Calculated properties

formula  space group  system  theory  remark  result
rutile SnO2  P42/mnm  Al on Sn's site next to N on O's site, charge +4, C1 symmetry, atom: the defect's Al, with 4 O as neighbours  r²SCAN  the defect has a further local mode, which wasn't calculated  Einstein frequency along the stiffest axis (all other atoms fixed) 601 1/cm; middle principal Einstein frequency of the atom with the rest of the lattice held fixed 538 1/cm; lowest principal Einstein frequency of the atom with the rest of the lattice held fixed 382 1/cm
a-HfO2 on a-SiO2  -  O atom (bonded to 3 Hf at 2.06 to 2.12 Å; 3.6 Å from the defect's centre; 2.0 Å into the amorphous HfO2 from the interface) at an O vacancy with added H (charge +1; at the interface) in a stack  PBEsol ΔSCF on HSE06 geometries  atoms' shifts narrowly missed their lab check; one small model of the interface  ΔE_B(O 1s) relative to the same atom in the defect-free system 0.18 eV; initial-state part of the defect-induced O 1s BE shift (same atom, with vs. without the defect) 0.19 eV; final-state relaxation contribution to the O 1s BE shift vs. the same atom with no defect -0.01 eV